DFT-r2SCAN gives TaPtSe2Te2 (P3m1) (remark: doubtful: it includes the strain energy of another functional's geometry) a formation energy of -0.50 eV atom⁻¹.
DFT-PBE gives Y2Ni3P5 (Ibam) a formation energy of -0.77 eV atom⁻¹.
PET-OMat-S (machine-learned potential) gives Fe2CoPt2 (I4mm) a formation energy of -0.14 eV atom⁻¹.
PET-OMAD-S (machine-learned potential) predicts that beta-ruthenium tetraphosphide (P-1) has a formation energy of -0.52 eV atom⁻¹.
DFT-r2SCAN gives Na2CdSe2O6 (R-3m) a formation energy of -1.34 eV atom⁻¹.
PBE+D3(BJ) gives WMoS4 (P-6m2) a formation energy of -0.99 eV atom⁻¹.
SevenNet-0 (machine-learned potential) gives PbLa2Cu2O6 (I4/mmm) a formation energy of -1.95 eV atom⁻¹.
DFT-PBEsol gives MgCdZn2S4 (Pm) a formation energy of -0.89 eV atom⁻¹.
SevenNet-0 (machine-learned potential) predicts that MgCd2ZnO4 (P3m1) has a formation energy of -1.51 eV atom⁻¹.
DFT-PBEsol gives Lu2MoN2O2 (P-6m2) a formation energy of -1.88 eV atom⁻¹.
RPBE predicts that CoPtB2 (Amm2) (remark: doubtful: it includes the strain energy of another functional's geometry) has a formation energy of -0.07 eV atom⁻¹.
MACE-MPA-0 (machine-learned potential) gives HfV5CN5 (P3m1) a formation energy of -0.88 eV atom⁻¹.
LAK gives distrontium rhodate (Sr2RhO4) (I4/mmm) (remark: doubtful: it includes the strain energy of another functional's geometry) a formation energy of -2.29 eV atom⁻¹.
revPBE predicts that Mg2Zn4S5Se (P3m1) (remark: doubtful: it includes the strain energy of another functional's geometry) has a formation energy of -0.93 eV atom⁻¹.
PBE+U gives MgZn3Cr8O16 (Cm) a formation energy of -2.36 eV atom⁻¹.
DFT-PBEsol gives ZrSi2N4 (R3m) a formation energy of -1.02 eV atom⁻¹.
WC predicts that LaRhPb3 (I4mm) has a formation energy of -0.37 eV atom⁻¹.
DFT (LDA) predicts that GaAlBP3 (P63mc) (remark: doubtful: it includes the strain energy of another functional's geometry) has a formation energy of 0.08 eV atom⁻¹.
PET-OMAD-S (machine-learned potential) predicts that TiNbAl4 (Amm2) has a formation energy of -0.35 eV atom⁻¹.
DFT-PBEsol gives Mn2HgTe3 (I-4m2) (remark: not the ground state) a formation energy of 0.04 eV atom⁻¹.
DFT-r2SCAN gives AgSnN (P63mc) a formation energy of 0.38 eV atom⁻¹.
DFT-PBEsol predicts that InGa2AlSb4 (R3m) has a formation energy of -0.09 eV atom⁻¹.
MS2 predicts that lutetium tantalate (LuTaO4) (Pc) (remark: doubtful: it includes the strain energy of another functional's geometry) has a formation energy of -3.33 eV atom⁻¹.
DFT-r2SCAN predicts that Ga3Al3NSb5 (Pmm2) (remark: doubtful: it includes the strain energy of another functional's geometry) has a formation energy of -0.04 eV atom⁻¹.
PW91 predicts that Sn2CSi2 (R3m) has a formation energy of 0.65 eV atom⁻¹.
PET-OMat-S (machine-learned potential) gives Mg6CuSb (Amm2) a formation energy of -0.03 eV atom⁻¹.
DFT-PBE predicts that Pb3Zr2TiO9 (Pm) (remark: doubtful: it includes the strain energy of another functional's geometry) has a formation energy of -2.45 eV atom⁻¹.
DFT-PBEsol gives In3AlO6 (R3) a formation energy of -1.99 eV atom⁻¹.
DFT-PBE predicts that CaNbAsO6 (P312) has a formation energy of -2.27 eV atom⁻¹.
DFT-PBEsol gives Li4SrSe2I2 (P4/mmm) a formation energy of -1.37 eV atom⁻¹.
DFT-PBEsol gives Pd3TeO6 (R3) (remark: doubtful) a formation energy of -0.43 eV atom⁻¹.
DFT (LDA) gives BaSrZr2O6 (Amm2) (remark: doubtful: it includes the strain energy of another functional's geometry) a formation energy of -3.66 eV atom⁻¹.